First-principles data

## Hf₆Tl₄B₃ (space group P-3m1, #164)
r²SCAN results
density: 12.52 g/cm³
energy above competing phases: -13 meV/atom
cohesive energy: 5.41 eV/atom
states at Fermi level: 0.40 per eV per atom

## Tb₄Ga₁₃ (space group Im-3m, #229)
r²SCAN results
volume: 19 Å³ per atom

## CsSi3BP4 (space group Pbcm)
HSE results
computed band gap: 1.9 eV

## Nb₈O₉N₇ (space group P1, #1)
r²SCAN results
net moment: 0.0 μB per atom